First-principles data

orthorhombic YCuSi [#47] by PBEsol -> electronic density of states near the Fermi level (within about 0.4 eV) 0.485 states/eV per atom
Co7Pd2Ni5 [P3m1] by PBEsol -> electronic density of states near the Fermi level (within about 0.4 eV) 1.232 states/eV per atom, DOS spin polarization near EF -59.92 %, isotropic shear modulus μ (Hill approximation) 94.94 GPa, E_Hill 250.3 GPa, second-order elastic constant C11 381.6 GPa, second-order elastic constant C12 173.7 GPa
hexagonal MgV4AlC2 [#187], neutral aluminum antisite on the vanadium site (site 1 of 2), 32-atom cell by LAK -> electronic density of states near the Fermi level (within about 0.4 eV) 0.564 states/eV per atom
monoclinic Ti3Sn6S6P2Se10 [#8], far pair by r2SCAN+D3(BJ) -> electronic density of states near the Fermi level (within about 0.4 eV) 0.225 states/eV per atom
trigonal Nb5V3C3N5 [#156] by v2-sregTM -> electronic density of states near the Fermi level (within about 0.4 eV) 0.520 states/eV per atom
inverse Heusler Mn2CoSb, neutral cobalt antisite on the manganese site (next to 4 Mn and 4 Sb), 32-atom cell by LDA -> electronic density of states near the Fermi level (within about 0.4 eV) 0.811 states/eV per atom, DOS spin polarization near EF 54.68 %, maximum atom-resolved spin moment 2.978 μB
tetragonal ZrV2B2 [#139], molybdenum atom occupying a vanadium lattice site, 1 in 10 by N12 -> electronic density of states near the Fermi level (within about 0.4 eV) 0.489 states/eV per atom
rhombohedral Nb2V3Fe [#166], osmium atom occupying an iron lattice site, 1 in 4 by HSEsol -> electronic density of states near the Fermi level (within about 0.4 eV) 0.543 states/eV per atom
orthorhombic Mg2Ir3Zn3 [#38], cobalt atom occupying an iridium lattice site (site 2 of 2), 1 in 9 by BLYP -> electronic density of states near the Fermi level (within about 0.4 eV) 0.551 states/eV per atom, DOS spin polarization near EF -18.75 %, net magnetic moment of the simulation cell (spin only) 1.15 μB, maximum atom-resolved spin moment 1.190 μB
tetragonal YCu4Zn2 [#139] by TM -> electronic density of states near the Fermi level (within about 0.4 eV) 0.426 states/eV per atom
Ru4Pt3 [I4/mmm], neutral Ru-on-Pt antisite (next to 8 Pt and 4 Ru), 35-atom cell by r²SCAN -> electronic density of states near the Fermi level (within about 0.4 eV) 0.902 states/eV per atom
rhombohedral HfTi4C2N3 [#160], sulfur atom occupying a carbon lattice site (next to 6 Ti), 1 in 8 by HSE06 -> electronic density of states near the Fermi level (within about 0.4 eV) 0.259 states/eV per atom
cubic La4Si3 [#220], calcium atom occupying a lanthanum lattice site, 12.5% Ca by rSCAN -> electronic density of states near the Fermi level (within about 0.4 eV) 0.653 states/eV per atom
SrNb5O8 [P4/m], neutral O vacancy (site 2 of 2), 28-atom cell by HSE06 -> electronic density of states near the Fermi level (within about 0.4 eV) 0.134 states/eV per atom
tetragonal Nb4N5 [#87], indium atom occupying a niobium lattice site, 1 in 16 by OFR2 -> electronic density of states near the Fermi level (within about 0.4 eV) 0.216 states/eV per atom
orthorhombic ScPt2Si [#63] by r²SCAN -> electronic density of states near the Fermi level (within about 0.4 eV) 0.278 states/eV per atom, isotropic shear modulus μ (Hill approximation) 79.11 GPa, E_Hill 208.2 GPa, isotropic Poisson ratio (VRH) 0.316, longitudinal wave speed cL in a polycrystal 4.928 km/s, polycrystalline shear wave velocity 2.555 km/s